DFT results

In the lab, NaBr (Fm-3m) shows a = 5.96 Å (cubic, single crystal) and a density of 3.203 g/cm³ (rock salt, 298 K, X-ray density). We ran PBEsol on rock-salt NaBr (Fm-3m) and found that its lattice constant a is 5.923 Å, its density ρ is 3.290 g/cm^3, its nearest-neighbor distance averaged over all atoms is 2.961 Å and its minimum distance between any two atoms is 2.961 Å.
In the lab, GaP (F-43m) shows a formation enthalpy of -0.52 eV/atom (298 K). When GaP is calculated with PBEsol, the enthalpy of formation is -0.41 eV/atom.